| compound | symmetry | case | method | remark | result |
|---|---|---|---|---|---|
| orthorhombic Cs₄Cu₂PSb | No. 38 | - | DFT-PBEsol | - | directionally averaged hole effective mass (harmonic mean) 1.015 mₑ; arithmetic mean of the Voigt and Reuss shear moduli 6.74 GPa; polycrystalline Young's modulus (Hill) 17.94 GPa; Poisson's ratio ν_H in the Hill approximation 0.332; polycrystalline P-wave velocity 2.349 km/s |
| beta-quartz GeO₂ | - | - | DFT (LDA) | doubtful | directionally averaged hole effective mass (harmonic mean) 3.171 mₑ |
| trigonal MoW₃Se₇Te | No. 156 | - | rVV10 | - | directionally averaged hole effective mass (harmonic mean) 1.284 mₑ |
| orthorhombic Sr₂TaNbO₇ | No. 38 | - | DFT-PBEsol | doubtful | directionally averaged hole effective mass (harmonic mean) 2.092 mₑ |
| orthorhombic ZnSnAsP | No. 24 | - | DFT (r2SCAN) | - | directionally averaged hole effective mass (harmonic mean) 0.138 mₑ |
| tetragonal CsNaBr₂ | No. 129 | at the lattice parameters of CsAgBr₂ | DFT (r2SCAN) | doubtful | directionally averaged hole effective mass (harmonic mean) 1.251 mₑ |
| rhombohedral As₂SSe₂ | No. 166 | -1.2% uniaxial strain parallel to [112̄0] | LAK | - | directionally averaged hole effective mass (harmonic mean) 0.720 mₑ |
| rhombohedral Sr₄HgPb₂ | No. 166 | - | DFT (LDA) | doubtful: the gap is so narrow that the bands may be inverted | directionally averaged hole effective mass (harmonic mean) 0.095 mₑ |